{"compound": "ordered Ta0.5Nb0.5VN2", "space_group": "Pmm2, no. 25", "system": "+1% isotropic strain within the (001) plane", "method": "DFT-PBEsol", "longest N–X distance (X = first-shell neighbor) [Å]": 2.171, "lattice strain perpendicular to the (001) planes [%]": -0.565}
{"compound": "FeSi2", "space_group": "P4/mmm, no. 123", "system": "-0.75% uniaxial deformation along [100]", "method": "PET-OMat-S (machine-learned potential)", "lowest zone-centre optic mode frequency (negative when imaginary) [cm^-1]": 213.0}
{"compound": "AlGa2P3", "space_group": "P3m1, no. 156", "system": "+2.4% uniaxial deformation along [1-100]", "method": "GW (G0W0 from PBE)", "calculated lowest direct band-gap energy E_dir [eV]": 2.516}
{"compound": "Ge2Si", "space_group": "C2/m", "system": "+0.5% biaxial strain in the (010) plane", "method": "Tersoff (force field)", "cell volume per atom [Å3/atom]": 22}